Solute Re atoms in iridium monosilicide (No. 62) (chemical-potential range limited by precipitation of the pure elements or by vacancies forming spontaneously, without other compounds as competing phases) was studied in PBEsol on r²SCAN geometries (remark: the same calculation in r2SCAN missed its lab check), where its activation energy for Ir-vacancy-mediated diffusion at equilibrium under Ir-rich conditions, referenced to the most stable site equals 4.81 eV and its equilibrium activation energy for diffusion by the Ir vacancy mechanism, relative to its most stable site (Si-rich limit) equals 3.36 eV. Within PBEsol on r²SCAN geometries, solute La atoms in iridium dioxide (No. 136) (chemical-potential range limited by precipitation of the pure elements or by vacancies forming spontaneously, without other compounds as competing phases) (remark: the same calculation in r2SCAN missed its lab check; this route is in doubt) is found to have an activation energy for Ir-vacancy-mediated diffusion at equilibrium under Ir-rich conditions, referenced to the most stable site of 6.46 eV and an equilibrium activation energy for diffusion by the Ir vacancy mechanism, relative to its most stable site (O-rich limit) of 3.81 eV.